Compound; Space group; Case; Functional; Remark; Result
quartz (SiO₂); P3₂21, No. 154; (Oᵢ–Hf_Si) defect complex, C1 geometry, q = -1; RPBE at r2SCAN's lattice; -; O–Si bond length at the defect 1.798 Å
beta-Si₃N₄; -; (Oᵢ–Oᵢ) defect complex, C1 geometry, q = -1; PBEsol at r2SCAN's lattice; -; "minimum O-Si bond distance at the defect site 1.605 Å; average O–Si bond length (2 bonds) for the defect O atom farther from its nearest Si 1.681 Å; nitrogen–nitrogen bond distance in the defect centre 1.361 Å"
Si(100)-(2×1), with one H on each dimer atom; -; O atom (bonded to 2 Si of the surface) of reacted RuO4 (split into O2Ru (on Si) and 2 × O (on Si)), coverage 0.85 per nm²; r2SCAN+rVV10; other products may be lower; "bond length between adsorbate O and surface Si 1.66 Å; height above the topmost non-hydrogen atom of the adsorbate-free surface 0.1 Å"